Simulation summary

bcc Ta(100)/cementite-type Cr₃C(001) stack; r²SCAN+rVV10; W_sep 5.40 J/m2; minimum atom–atom distance between film and substrate 2.32 Å; contact potential difference Φ(film) − Φ(substrate) -0.625 eV
TiSi2-type RuAl₂(111) grown on orthorhombic CsS(011); r²SCAN+rVV10 with HSE06 band edges; valence-band offset (film minus the substrate) 0.818 eV; conduction-band offset (film minus the substrate) -1.29 eV
tetragonal NbP(101)/hexagonal Hf₃Al₃C₅(0001) stack; r²SCAN+rVV10; W_sep 3.21 J/m2; minimum atom–atom distance between film and substrate 2.30 Å; contact potential difference Φ(film) − Φ(substrate) 2.33 eV
cubic ScPt₃(100) on a monoclinic Y₂S₃(101̄) substrate; r²SCAN+rVV10 with HSE06 band edges (remark: this method failed a lab check: a barrier's change between two metals on one substrate); n-type Schottky barrier height 0.0833 eV; p-type Schottky barrier height 2.26 eV
antiperovskite Ti₃AlN(100)/hexagonal NdGa₂(101̄2) stack; r²SCAN+rVV10; W_sep 2.53 J/m2; minimum atom–atom distance between film and substrate 2.59 Å; contact potential difference Φ(film) − Φ(substrate) -0.426 eV
TiSi₂(021) [Cmcm] on a hexagonal LaBr₃(101̄0) substrate; r²SCAN+rVV10 with HSE06 band edges (remark: this method failed a lab check: a barrier's change between two metals on one substrate); n-type Schottky barrier height 1.46 eV; p-type Schottky barrier height 2.95 eV
amorphous AlTaO₄–GaN interface; dielectric-dependent PBE0 (remark: a learned potential made the glass); computed dielectric film band gap (E_g) 6.36 eV
P-4m2 InGaAs2(100) [zincblende (110)] on P2/c ScNbO4(110), fit 2; r²SCAN+rVV10; W_sep 0.577 J/m2; minimum atom–atom distance between film and substrate 1.88 Å; interface dipole 0.861 eV
F-43m AlSb(110) on Fd-3m MgSc2S4(110); r²SCAN+rVV10 with HSE06 band edges; valence-band offset (film minus the substrate) 2.20 eV; conduction-band offset (film minus the substrate) 1.14 eV
orthorhombic CrSBr(001) grown on tetragonal SnO₂(110); r²SCAN+rVV10 with HSE06 band edges; valence-band offset (film minus the substrate) 2.24 eV; conduction-band offset (film minus the substrate) 1.12 eV
cubic SrTiO₃(100) grown on hexagonal InN(101̄0); r²SCAN+rVV10 with HSE06 band edges; valence-band offset (film minus the substrate) -0.758 eV; conduction-band offset (film minus the substrate) 1.89 eV
Im-3m Cr(110) on C2/m As2Te3(001); r²SCAN+rVV10; minimum atom–atom distance between film and substrate 2.51 Å; interface dipole 0.867 eV
Pm-3m LaPd3(111) on P63/m Ba4Ta2O9(0001); r²SCAN+rVV10 with HSE06 band edges (remark: this method failed a lab check: a barrier's change between two metals on one substrate); n-type Schottky barrier height 1.84 eV; p-type Schottky barrier height 3.76 eV
cubic SiGe(110)/tetragonal Ga₂AsP(100) [zincblende (110)] stack; r²SCAN+rVV10; W_sep 2.55 J/m2; minimum atom–atom distance between film and substrate 2.29 Å; interface dipole 0.169 eV
BaTiₓGe₁₋ₓO₃ (x = 0.75)/CaSnO₃ heterostructure, (001) orientation, at the in-plane lattice constant of BiAl₀.₂₅Sc₀.₇₅O₃; a dielectric-dependent hybrid with spin–orbit coupling; valence-band offset (first layer minus the second layer) 0.884 eV; computed band gap E_g of the first layer 3.36 eV; computed band gap E_g of the second layer 4.93 eV
bcc Li(100)/hexagonal Pd₂Ge(101̄1) stack, fit 2; r²SCAN+rVV10; W_sep 2.24 J/m2; minimum atom–atom distance between film and substrate 2.46 Å; contact potential difference Φ(film) − Φ(substrate) -1.47 eV